DFT results

When InGa$_5$Al$_2$As$_8$ (space group R3m) is calculated with PBEsol, the lowest optical phonon frequency at Γ (imaginary shown as negative) is 28.17 cm^-1.